| formula | space group | system | theory | remark | net spin moment of the cell [μB] | largest spin moment on one atom [μB] |
|---|---|---|---|---|---|---|
| zinc-blende ZnO | - | neutral V_Zn, periodic cell with 32 atoms | DFT (PBEsol) | doubtful: the moment doesn't fit the electron count, so bands are partly filled on this k-mesh | 0.888 | 0.105 |
| Sr4SiIBr3 | P-43m | neutral Br vacancy, 36-atom cell | revPBE | doubtful | 0.000 | 0.000 |
| WMo3S8 | Imm2 | Fe substituting for Mo (site 2 of 2), 1 in 6 | r2SCAN+rVV10 | - | 2 | 2.265 |
| Cd3ZnS3Se | Pm, No. 6 | Ag_Zn, substitution level 1/4 | DFT-LDA | doubtful | 0.000 | 0.000 |
| NaCl-type calcium telluride | - | neutral Cu_i, periodic cell with 32 atoms | r2SCAN+D3(BJ)-ATM | doubtful: the moment doesn't fit the electron count, so bands are partly filled on this k-mesh | 0.511 | 0.017 |
| Mg5ZnO6 | Cmmm, No. 65 | neutral V_Mg (site 3 of 3), periodic cell with 24 atoms | DFT-LDA | - | 0.000 | 0.000 |
| BST50 (BaSrTi2O6) | I4mm, No. 107 | N_O (site 2 of 2), doped with 16.7% nitrogen | PW91 | - | 1 | 0.663 |
| 2H delafossite copper indium oxide | - | neutral V_Cu, periodic cell with 32 atoms | r2SCAN meta-GGA | - | 1 | 0.135 |